Calculated properties

Q: What does DFT (r2SCAN) give for ordered AlP0.5As0.5 (I-42d, No. 122)?
A: The formation enthalpy is -0.7 eV atom⁻¹.

Task: estimate the SCAN result for FeRhSi2 (P4/mmm, No. 123).
Answer: mean density of states in a window of roughly ±0.2 eV centred on E_F 0.391 states/eV per atom, ⟨v_F⟩ 4.523 10⁵ m/s, spin polarization near the Fermi level 56.37 % and maximum atom-resolved spin moment 1.272 Bohr magnetons